formula & space group & system & theory & remark & result \\
\hline
Mo3W3Pt2 & C2 & - & optB88-vdW & doubtful: it includes the strain energy of another functional's geometry & ΔE_mix vs. P2/m Mo₃Pt and P2/m W₃Pt 0.301 meV atom⁻¹ \\
SnSeS & #24 & - & r2SCAN+rVV10 & doubtful: it relaxed to a cell whose proportions differ from the given one's by over 8% & atomic volume 29 Å³/atom \\
B₂NAs & #115 & at 7.5 GPa & r²SCAN & - & atomic volume 9 Å³/atom \\
Pd3Zn & Pm-3m & +0.75% biaxial strain in the (001) plane & r2SCAN+rVV10 & - & D(E) averaged from about 0.2 eV below to about 0.2 eV above EF 0.995 states/eV per atom; avg. Fermi velocity vF 3.692 10⁵ m/s \\